DFT results

HSE06 predicts that Al6 Nb2 Pt3 Ta1 (No. 65) (remark: doubtful: the cell and its end members may not have kept one structure) has an energy relative to the composition-weighted average of NbPtAl2 and TaPtAl2 in their P4/mmm forms of 0.721 meV/atom.